BaPt2Zn3 (Cmcm); r2SCAN; shear modulus: 32.3 GPa; Young's modulus: 86.7 GPa; Poisson ratio: 0.34; density: 10.1 g/cm³; hydrostatic bulk modulus: 88.0 GPa; universal anisotropy index: 1.2
RbMo3S3 (P6_3/m); r2SCAN; permittivity at 633 nm (ε1): 13; permittivity at 633 nm (ε2): 3.2